ThOS (space group P4/nmm) / HSEsol / formation energy -3.3 eV/atom
KInS2 (space group C2/c) / rev-vdW-DF2 / lattice constant a 11.033 Å / lattice constant b 11.033 Å / lattice constant c 15.019 Å / cell angle β 100.71 degrees
gamma-Ni₂SiO₄ / rVV10 (remark: in its own antiferromagnetic order) / net magnetic moment 0.0 μB/atom
cubic spinel ZnGa₂O₄ / HSE06 / theoretical band gap 4.4 eV
1T-PtS₂ (space group P-3m1) / PBE+D3 / formation energy -0.4 eV/atom; vs experimental value: formation enthalpy = -108.8 kJ/mol
LiBaB₉O₁₅ (space group R-3c) / HSE06+D3 / formation energy -2.7 eV/atom
tetragonal TlInSe2 (space group I4/mcm) / rVV10 / formation energy -0.5 eV/atom
BaCuSF (space group P4/nmm) / vdW-DF2 / theoretical least direct gap 1.40 eV; vs experimental value: band gap = 3.2 eV (P4/nmm, 298 K, bulk, undoped)